## GaAuTa2 [Cmm2, orthorhombic]
optB88-vdW results
formation energy: -0.1 eV/atom

## Heusler HfPd2Sn [Fm-3m]
DFT-PBEsol results
formation energy: -0.7 eV/atom